Calculated properties

We ran r²SCAN+D4 on Ag₂InGaO₄ [P2/m, #10] (m/n superlattice, m = 1, n = 1) and found that its hole eff. mass (directional harmonic avg.) is 0.738 m0.
When KNaIn₂As₂ [Cm, #8] (m/n superlattice, m = 1, n = 1) is calculated with r²SCAN, the hole eff. mass (directional harmonic avg.) is 0.629 m0.
When In₂SeS [P2/m, #10] (m/n superlattice, m = 1, n = 1) is calculated with r²SCAN+D4, the hole eff. mass (directional harmonic avg.) is 0.436 m0 and the median photon energy of the optical transitions is 4.105 eV.
We ran GGA-PBEsol on PTeS₂ [P1, #1] and found that its hole eff. mass (directional harmonic avg.) is 1.297 m0.
When CaMg₂Se₃ [P3̄m1, #164] is calculated with TASK, the hole eff. mass (directional harmonic avg.) is 0.496 m0.
We ran GGA-PBEsol on Ga₂Se₂S [I4₁md, #109] and found that its hole eff. mass (directional harmonic avg.) is 0.382 m0, its G_VRH is 10.38 GPa, its VRH-averaged elastic modulus E is 27.61 GPa, its elastic constant C11 is 71.28 GPa, its elastic constant C12 is 13.88 GPa and its elastic constant C13 is 9.05 GPa.
We ran rSCAN on NaLiPbGeBr₆ [R3, #146] and found that its hole eff. mass (directional harmonic avg.) is 0.872 m0.
When YBiIn₂O₆ [P3̄m1, #164] (m/n superlattice, m = 1, n = 1) is calculated with r²SCAN, the hole eff. mass (directional harmonic avg.) is 1.742 m0.
We ran TASK on Mg₂SeS [Pmc2₁, #26] (m/n superlattice, m = 1, n = 1) and found that its hole eff. mass (directional harmonic avg.) is 1.071 m0.
We ran WC on CaMgGeSiN₄ [I4̄, #82] (m/n superlattice, m = 1, n = 1) and found that its hole eff. mass (directional harmonic avg.) is 1.323 m0.
We ran rev-vdW-DF2 on Ga₂SeS [P6₃mc, #186] and found that its hole eff. mass (directional harmonic avg.) is 0.309 m0.
We ran HSE on KSbSTe [P2₁/m, #11] (remark: doubtful) and found that its hole eff. mass (directional harmonic avg.) is 0.739 m0.